First-principles data

According to PBEsol, monoclinic TaNb6Mo2 intermetallic (No. 12) has a B0 of 203 GPa.
According to PET-OMAD-S (machine-learned potential), monoclinic BeCd3SeTe3 (No. 8) has a B0 of 45 GPa.
According to PET-MAD-S 1.6 (machine-learned potential), ScCuB (Cmcm) has a B0 of 122 GPa.
At the PBEsol level, cubic ScZrCoZn intermetallic (No. 216) shows a B0 of 124 GPa.
At the PET-MAD-S 1.6 (machine-learned potential) level, tetragonal In2GaPSb2 (No. 119) shows a B0 of 51 GPa.
At the PBEsol level, Cr4Ru8Be3Sn (Pm-3m) shows a B0 of 262 GPa.
At the HSE06 level, trigonal barium nickel fluoride Ba2NiF6 (No. 164) shows a B0 of 74 GPa.
According to HSE06, orthorhombic titanium tantalum niobium phosphide Ti4TaNbP2 (No. 38) has a B0 of 187 GPa.